crystal	theory	log10 p (cm^-3)	acceptor depth [eV]	log10 of the solubility limit in cm⁻³	dopant supersaturation [eV]
crystal of silicon grown at 1000 °C with gallium impurities at a density of 10^19 cm⁻³	r²SCAN	19.00	0.0398	20.25	-0.479